Simulation summary

HSE gives a vacancy on the arsenic sublattice complexed with a gallium-on-arsenic antisite in zinc blende GaAs in F4̄3m (charge-state-specific ground-state geometry) (remark: a charge isn't stable at this strain) a CTL (+1/0) referenced to the valence band edge, cell volume changed hydrostatically by +1.5% of 0.724 eV and a thermodynamic transition level +1/0 above the valence band edge for +2% biaxial strain on (001), in the most stable defect orientation of 0.686 eV.